When TiNbN2 [C2/m] is calculated with vdW-DF-cx (remark: doubtful: it includes the strain energy of another functional's geometry), the enthalpy of formation is -1.55 eV per atom.
We ran LDA on TiPTe3 [R-3] and found that its total magnetic moment per atom is 0.00 μB/atom.
We ran r2SCAN on boron suboxide [R-3m] and found that its effective mass of electrons is 0.33 m0.
We ran PBE on CoTi [Pm-3m] (on the lattice of CoFe) and found that its total magnetic moment per atom is 0.22 μB/atom.
We ran LDA on zinc metavanadate [C2] (remark: doubtful: this method may have relaxed the cell to another structure than the given one) and found that its effective mass of electrons is 3.71 m0.
We ran rSCAN on ordered Ta0.2Nb0.8C [C2/m] and found that its density of electronic states g(E) within roughly 0.2 eV on either side of the Fermi level is 0.333 states/eV per atom.
When HfWSi4 [Amm2] is calculated with LDA, the density of electronic states g(E) within roughly 0.2 eV on either side of the Fermi level is 0.452 states/eV per atom.
When PbSnF2Br2 [P4mm] (lattice fixed to that of PbSnF2Cl2) is calculated with PBEsol, the effective mass of electrons is 0.37 m0.